DFT results

Calculations on GdTaO4(001) (P2/c)/GaP(110) (F-43m) with r2SCAN+rVV10 with HSE06 band edges (remark: 4f levels left out) yield a valence offset (film less substrate) of -3.36 eV and a conduction offset (film less substrate) of 0.0300 eV.
With r2SCAN+rVV10 with HSE06 band edges, we obtain for Cu2O(111) (Pn-3m)/K3As(0001) (P63/mmc) a valence offset (film less substrate) of -0.0577 eV and a conduction offset (film less substrate) of 1.17 eV.
Calculations on I4/mmm XeF2(211) on Pm-3m BaSnO3(100), fit 2 with r2SCAN+rVV10 with HSE06 band edges yield a valence offset (film less substrate) of -1.71 eV and a conduction offset (film less substrate) of -0.412 eV.
Calculations on AlF3(0001) (R-3c)/As2O5(101) (P212121) with r2SCAN+rVV10 with HSE06 band edges yield a valence offset (film less substrate) of -2.28 eV and a conduction offset (film less substrate) of 4.68 eV.
Calculations on BaAgSb(0001) (P63/mmc)/MoSe2(0001) (P63/mmc) with r2SCAN+rVV10 with HSE06 band edges yield a valence offset (film less substrate) of 1.64 eV and a conduction offset (film less substrate) of 0.593 eV.
Calculations on ZnPtF6(01-12) (R-3)/LaAlO3(10-14) (R-3c) with r2SCAN+rVV10 with HSE06 band edges yield a valence offset (film less substrate) of -1.07 eV and a conduction offset (film less substrate) of -2.04 eV.
With r2SCAN+rVV10 with HSE06 band edges, we obtain for ScAlN2(010) (Pmc21) [wurtzite (10-10)]/SrZrO3(001) (Pnma) a valence offset (film less substrate) of 2.19 eV and a conduction offset (film less substrate) of 1.10 eV.
With r2SCAN+rVV10 with HSE06 band edges, we obtain for Al2O3(100) (C2/m)/In6WO12(11-20) (R-3) a valence offset (film less substrate) of -0.672 eV and a conduction offset (film less substrate) of 2.25 eV.
Calculations on GeO2(10-11) (P3121)/In2O3(100) (Ia-3) with r2SCAN+rVV10 with HSE06 band edges yield a valence offset (film less substrate) of -1.39 eV and a conduction offset (film less substrate) of 1.44 eV.
Calculations on P2/c ZnWO4(110) on I4/mmm Sr4As2O(001), fit 2 with r2SCAN+rVV10 with HSE06 band edges yield a valence offset (film less substrate) of -3.62 eV and a conduction offset (film less substrate) of -1.02 eV.
Calculations on BN(0001) (P63/mmc)/Mg4Ta2O9(0001) (P-3c1) with r2SCAN+rVV10 with HSE06 band edges yield a valence offset (film less substrate) of -1.16 eV and a conduction offset (film less substrate) of -1.53 eV.
Calculations on P3121 Se(10-10) on Pnma BaCu2Se2(101) with r2SCAN+rVV10 with HSE06 band edges yield a valence offset (film less substrate) of -0.652 eV and a conduction offset (film less substrate) of -0.766 eV.